First-principles data

process e⁻ + SnH3(NH2) → SnH3⁻ + NH2 (DEA, gas phase); ωB97M-V//ωB97X-D3(BJ) (remark: not checked against measurements); thermochemical threshold energy at 0 K 1.26 eV
4H-SiC (P63mc), N migration by the vacancy mechanism, path: the lowest for long-range travel within one plane, on C's site, paired with a vacancy of C, charge -1; PBEsol (remark: a rival form or path lies close; not checked against measurements); migration volume (positive if pressure raises the barrier) 3.7 Å³; slope of the migration barrier with tensile biaxial strain in the (001) plane -266 meV/%; slope of the migration barrier with tensile strain under uniaxial stress along [100] (minimum over orientations) -184 meV/%; slope of the migration barrier with tensile strain under uniaxial stress along [100] (maximum over orientations) -53 meV/%
CH3N(CH2)CHCN(CH3)CH3* + O* → CH3N(CH)CHCN(CH3)CH3* + OH* on Co(0001); rev-vdW-DF2 (remark: not checked against measurements); reaction energy (each species adsorbed separately) 0.20 eV
alpha-quartz silicon(IV) oxide, defect pair of Si-site C and Si-site C (C_Si–C_Si), charge +1, spin 1/2, about C1 symmetry, nucleus: C with 3 O at 1.27 to 1.28 Å, part of the defect, 3.99 Å from the atom with the most spin; DD-PBE0 on HSE06 geometries; isotropic ¹³C hyperfine coupling a 0.00 MHz; axial ¹³C hyperfine coupling b (A∥ = a + 2b) 0.30 MHz; net spin on the atom (in its Voronoi cell) 0.000 electrons
zirconium trialuminide (I4/mmm), O atoms randomly occupying interstitial sites, D0₂₃-type, 5.8 for every 100 host lattice sites; PBEsol; density 4.14 g/cm³; volume change from the perfect crystal with as many sites (uncertain by 0.5 points or more) 3.2 %
the reaction Mo(CH2CHCH2)Cp(CO)2* + H* → MoCp(CO)2* + CH3CHCH2* on Mo(110) precovered with 11.4 H per nm², 1.75 nm² cell; harmonic transition-state theory on RPBE//rev-vdW-DF2 (remark: an adsorbed state may be short-lived; the path may rise further; only an estimate, as no saddle converged; may be too fast, as any rise to the separated fragments isn't counted); log10 of the forward rate constant in s⁻¹ (200 °C, per site at unit coverages) -9.7; log10 of the forward rate constant in s⁻¹ (300 °C, per site at unit coverages) -5.4; log10 of the forward rate constant in s⁻¹ (400 °C, per site at unit coverages) -2.4
pristine Ir(111), reaction MoOCl4 → MoOCl3* + Cl*, in-plane cell area 1.02 nm²; RPBE//r²SCAN+rVV10 (remark: not checked against measurements; other bonds change too); reaction energy (from the separated reactants to the adsorbed products) -0.78 eV
bare (010) β-Ga2O3, surface Ga atom (bonded to 3 O, and to S of the adsorbate; level with the adsorbate-free surface's top heavy atom; one of 2 alike) beside reacted EtSH (split into C2H5S (on Ga) and H (on O)), adsorption density 0.73 nm⁻²; r²SCAN on r²SCAN+rVV10 geometries (remark: the surface is metastable, as it has a lower form; other products may be lower); Bader charge of Ga (ground state) 1.75 e; Bader charge of Ga (with the core hole, counting its charge) 2.07 e
LaRu2Ge2 (I4/mmm), r2SCAN structure; PBEsol; product ρλ of resistivity and mean free path (constant mean free path, along a) 26.7 ×10⁻¹⁶ Ω m²; product ρλ of resistivity and mean free path (constant mean free path, along c) 10.0 ×10⁻¹⁶ Ω m²; product ρλ of resistivity and mean free path (constant mean free path, from the conductivity's mean over directions) 17.2 ×10⁻¹⁶ Ω m²
monoclinic As2Se3 (P21/c), P on Se's site, on the 4e site with 2 As neighbours at a mean 2.41 Å, with the pure elements as reservoirs; r²SCAN+rVV10 with HSE06 band edges (remark: not checked against measurements); formation energy with Fermi level in mid gap 1.25 eV; most stable charge with Fermi level in mid gap -1 e
amorphous indium gallium zinc oxide with an atomic ratio of In:Ga:Zn = 2:2:1, O atom (bonded to 2 In, 1 Ga and 1 Zn; to 1 In, 1 Ga and 1 Zn without the defect; 2.55 Å from the defect) at interstitial H (charge -1; as H on metal; nearest metals In at 1.9 Å, In at 2.0 Å, Zn at 2.5 Å, Ga at 2.7 Å and Zn at 3.1 Å); r2SCAN (remark: such values missed their lab check; a learned potential made the glass; usually not the lowest form at this charge; includes a lasting rearrangement of the glass); quadrupole coupling C_Q of ¹⁷O -2.32 MHz; field-gradient asymmetry η 0.64
bare (-111) surface of monoclinic HfO2, C atom (bonded to 3 H and C; 1.9 Å above the adsorbate-free surface's top heavy atom; one of 2 alike) of intact adsorbed AlEt3, adsorption density 0.76 nm⁻²; PBEsol ΔSCF on r²SCAN+rVV10 geometries (remark: its lab check passed, but had no case like this); core-level C 1s binding energy (from the vacuum level of the adsorbate-free surface, calibrated to one measured line) 289.68 eV
amorphous InGaZnO4 with a low mass density of 4.75 g cm⁻³, In atom (bonded to 5 O; 3.22 Å from the defect) at interstitial H (charge +1; as a hydroxyl; nearest metals In at 2.7 Å, In at 2.8 Å, Zn at 2.9 Å, In at 3.2 Å and In at 3.6 Å); r2SCAN (remark: not checked against measurements; a learned potential made the glass; includes a lasting rearrangement of the glass; without the cell's charged background, about 0.2 eV higher per unit of positive charge; with the core hole its sign may differ); initial-state In 1s binding-energy shift (relative to its element's mean in the defect-free film) 0.29 eV; initial-state In 1s binding-energy shift (relative to the same atom without the defect) 0.27 eV
perovskite SrTiO3 with 4 Ca for Sr in 8 formula units, one quasi-random cell, (110) film at 0% biaxial strain, space group Pm; HSE06 on r²SCAN+rVV10 geometries (remark: not checked against measurements; for one orientation of the dopants); calculated band gap 3.61 eV
gadolinium-doped Hf0.5Zr0.5O2, antipolar orthorhombic phase (Pbca), 6.25% of cation sites doped, 1.56% of oxygen sites vacant as compensation, epitaxially strained to the (111) plane of the polar phase at -3% biaxial strain, in its own lowest-energy orientation, single Hf15Zr15Gd2O63 SQS; r²SCAN+rVV10; volume per cation site 32.57 Å³; mean in-plane stress (positive if tensile) -12.8 GPa
pristine Ru(0001), inhibitor layer of 1,3-dimethylimidazol-2-ylidene (bound by IMe → C5H7N2* + ½ H2), in-plane cell area 1.57 nm²; r²SCAN+rVV10 (remark: this method missed its lab check on layers' densities and losses); reaction energy per added molecule (from 0 to 0.6 per nm²) -2.67 eV; reaction energy per added molecule (from 0.6 to 1.3 per nm²) -2.53 eV; reaction energy per added molecule (from 1.3 to 1.9 per nm²) -2.31 eV; reaction energy per added molecule (from 1.9 to 2.5 per nm²) -2.26 eV; reaction energy per added molecule (from 2.5 to 3.2 per nm²) -2.04 eV; reaction energy per added molecule (from 3.2 to 3.8 per nm²) -0.92 eV